DFT results

HSE06 on r²SCAN geometries run on Pmc21 MgZnO2 doped with 2.6×10^21 cm^-3 Sn on Mg sites (12.5% substitution), ordered alloy, periodic array of neutral dopants, at the undoped r2SCAN lattice, no spin-orbit coupling (remark: not checked against measurements; the host is distorted throughout the cell) finished: theoretical mean position of the Sn s gap level above E_VBM = 1.94 eV, theoretical onset of the Sn s impurity band in the band gap, measured from the valence band top = 1.80 eV, theoretical top of the in-gap Sn s band above the valence band maximum = 2.03 eV, filling of the Sn s level in the gap = 100 %, Sn character of the Sn s-like in-gap state = 35 %